{"compound": "hydroxylated monoclinic HfO₂(1̄11) surface (2.3 terminal OH/nm², 2.3 bridging OH/nm²)", "system": "surface Hf atom (bonded to 6 O, and to F of the adsorbate; 1.6 Å below the adsorbate-free surface's top heavy atom; one of 2 alike) beside intact adsorbed BF3, adsorption density 0.76 nm⁻²", "method": "r²SCAN ΔSCF on r²SCAN+rVV10 geometries", "remark": "its lab check passed, but had no case like this; its calibration, in a metal, may not carry over; less sure for a transition metal in a compound", "Hf 4f7/2 binding energy (referenced to the vacuum level of the adsorbate-free surface, calibrated to one measured line) [eV]": 21.74}